First-principles data

compound & space group & theory & result \\
\hline
AcCr3(BO3)4 & R32 & r2SCAN+U & energy above the hull (EAH) 23 meV atom⁻¹; mass per unit volume 5.03 g/cm3; formation enthalpy with spin-orbit coupling -2.753 eV atom⁻¹ \\
Rb3Mg2Br2Cl5 & #139 & r2SCAN+rVV10 & closest Mg–Cl contact distance 2.49 Å; closest Mg–Br contact distance 2.66 Å; closest Rb–Cl contact distance 3.41 Å \\
Fe3V2W(PO4)6 & #146 & HSE & highest Fe on-site moment magnitude within atom-centered spheres 4.05 Bohr magnetons; highest V on-site moment magnitude within atom-centered spheres 2.28 Bohr magnetons; highest W on-site moment magnitude within atom-centered spheres 0.41 Bohr magnetons \\
CdGaCl3 & #62 & r2SCAN+rVV10 & calculated VBM–CBM gap 3.2 eV \\
MgAmSi2O6 & #15 & r²SCAN & magnetic moment 0.0 μB/atom \\
Li3CrH7 & #8 & r²SCAN & density of states effective mass for electrons 3.0 m_0; Nc at room temperature 1.3e+20 per cm³; gap to the next-higher conduction band in the same spin channel 0.22 eV; hole effective mass mh* 38 m_0; mdh* 38 m_0; valence band effective density of states Nv at room temperature 6e+21 per cm³ \\
ZrRh2IrB & #123 & r²SCAN & modulus of elasticity in shear 108 GPa; Young's modulus 284 GPa; Poisson's ratio 0.31; mass per unit volume 11.8 g/cm3; bulk modulus −V(∂P/∂V) 248 GPa; universal elastic anisotropy (AU) 0.28 \\
Ba2Pt3AgGe4 & #115 & r²SCAN & hyperbolic bandwidth 0.00 eV; mean imaginary part of the interband dielectric function from 800 to 2500 nm 34 \\
Ti2CoNiPt2Zn2 & #115 & r²SCAN & Ti 3d contribution to N(EF) in states per eV per Ti atom 0.77; Co 3d contribution to N(EF) in states per eV per Co atom 0.22; Ni 3d contribution to N(EF) in states per eV per Ni atom 0.77; Pt 5d contribution to N(EF) in states per eV per Pt atom 0.24; Zn 3d contribution to N(EF) in states per eV per Zn atom 0.008 \\
CmB3O6 & #15 & r²SCAN & energy offset ΔE to the next same-spin valence band 0.20 eV \\
Tl2Ag2HfSe4 & C2/m & r2SCAN+rVV10 & magnitude of the Hf quadrupole coupling constant 771 MHz; highest ν_NQR(Hf) 154 MHz \\
Pt2ZnIn2 & #71 & r²SCAN & mean Pt Bader volume 21.7 Å^3; mean Zn Bader volume 12.8 Å^3; mean In Bader volume 17.5 Å^3 \\
CuIn3As2Se2 & #115 & r2SCAN+rVV10 & mean Cu Bader volume 15.8 Å^3; mean In Bader volume 22.5 Å^3; mean As Bader volume 32.2 Å^3; mean Se Bader volume 30.7 Å^3 \\
Nb6AlSn & #200 & r²SCAN & mean Nb Bader volume 17.9 Å^3; mean Al Bader volume 14.7 Å^3; mean Sn Bader volume 22.4 Å^3 \\
BeAl2Se4 & #82 & r²SCAN & pressure coefficient of the band gap dE_g/dP -48.3 meV/GPa; calculated derivative of the band gap with respect to ln V 2.48 eV; calculated hydrostatic deformation potential of the lowest direct gap (dE/d ln V) 2.57 eV; bulk modulus −V(∂P/∂V) 51.3 GPa \\
Pd4Si & #125 & r²SCAN & N(EF) 0.40 per eV per atom \\